First-principles data

AlGaCo (P42/mmc), +2% uniaxial strain along [001] by TM → DOS within ~0.2 eV of EF 0.517 states/eV per atom, strain energy 6.016 meV/atom, σ (uniaxial, tension positive) 5.468 GPa
Ni3PtFe2Re4 (P4mm) by GGA-PBEsol → DOS within ~0.2 eV of EF 1.028 states/eV per atom, spin polarization ratio near the Fermi energy 9.38 %, largest atomic spin magnetic moment 2.001 μB